Computed values

Compound; Symmetry; Case; Functional; Remark; Result
Ho2Fe6BC3; P-6m2; -; hybrid DFT (HSE06); -; "spin polarization near the Fermi level -59.44 %; largest single-site spin moment (m_max) 3.715 μ_B"
Fe3Co2Pt3Ni4; Pm; Cu_Ni (next to 4 Fe, 5 Ni and 3 Pt), 1 out of 8; DFT (PBEsol); -; "density of states within about 0.4 eV of the Fermi energy 0.840 states/eV per atom; spin polarization near the Fermi level -42.81 %; net spin magnetic moment per cell 30.22 μ_B; largest single-site spin moment (m_max) 2.913 μ_B"
MnFe2Ni3; P4/mmm; -; DFT (LDA); -; total magnetic moment per atom 1.2 μB per atom
Ti3Mo2; -; thin (0001)-oriented layer, ~9 Å slab cut parallel to {111} of the cubic parent structure, with V occupying the outermost Ti sites; DFT (r2SCAN); doubtful; theoretical electronic band gap 0.0 eV